Task: estimate the r²SCAN result for YRuGe (Pnma).
Answer: calculated bandgap 0.00 eV

Task: estimate the HSE result for Na3PdGa3O8 (R-3m).
Answer: calculated bandgap 3.53 eV